compound & space group & functional & refractive index n (λ → ∞) & optical permittivity ε_opt & refractive index at 589 nm & long-wavelength birefringence & double refraction for 589 nm light & Abbe number V_d \\
\hline
(H3O)2MgZr2(SO4)6·2H2O & P1 & r2SCAN+rVV10 shifted to the HSE06 gap & 1.62 & 2.62 & 1.63 & 0.040 & 0.042 & 56 \\